When CsCNS in Pbcm is calculated with DFT (r2SCAN) (remark: doubtful), the hole effective mass (harmonic mean over directions) is 2.043 m₀.